{"formula": "monoclinic In4AlGaN6", "sg": "Pm", "xc": "r2SCAN+D3(BJ)", "remark": "doubtful: it includes the strain energy of another functional's geometry", "In2GaN3–In2AlN3 mixing energy (Pm endmembers as reference) [meV atom⁻¹]": 1.223}